ωB97M-V//ωB97X-D3(BJ) gives the gas-phase dissociative ionization e⁻ + SnF4(py) → SnF3(py) + F⁺ + 2 e⁻ (py: pyridine) (remark: not checked against measurements) a thermochemical onset at 0 K of 22.22 eV.

r²SCAN-D4//ωB97X-D3(BJ) gives the gas-phase dissociative electron attachment e⁻ + GaH3(NCMe) → GaH3⁻ + MeCN (NCMe: acetonitrile) (remark: not checked against measurements) a thermochemical onset at 0 K of 0.19 eV.

r²SCAN-D4//ωB97X-D3(BJ) gives the gas-phase dissociative electron attachment e⁻ + AlCl2(NHtBu) → AlCl2⁻ + NHtBu (remark: not checked against measurements) a thermochemical onset at 0 K of 1.92 eV.

B2GP-PLYP-D3(BJ)//ωB97X-D3(BJ) predicts that the gas-phase dissociative ionization e⁻ + SiHMe → SiH + CH3⁺ + 2 e⁻ (remark: not checked against measurements) has a thermochemical onset at 0 K of 12.81 eV.